Calculated properties

o-phase Hf0.5Zr0.5O2(100) on an amorphous SiO2 layer, O vacancy with added H (charge +3; 1.4 Å into the amorphous SiO2 from the interface; nearest its centre are H at 0.0 Å, O at 1.0 Å and O at 1.8 Å) in a stack by PBEsol on HSE06 geometries (remark: atoms' shifts narrowly missed their lab check; one small model of the interface; the alloy is an ordered stand-in; includes a wider rearrangement of the stack; atoms move off their sites; the passivant doesn't stay bonded at the defect) => initial-state Si 2p binding-energy shift caused by the defect (one atom 3.2 Å from the defect's centre) 1.02 eV, initial-state O 1s binding-energy shift caused by the defect (one atom 3.3 Å from the defect's centre, the lower in value of 2 sorts there) 0.71 eV, initial-state O 1s binding-energy shift caused by the defect (one atom 3.3 Å from the defect's centre, the higher in value of 2 sorts there) 1.39 eV, initial-state O 1s binding-energy shift caused by the defect (one atom 3.4 Å from the defect's centre) 0.57 eV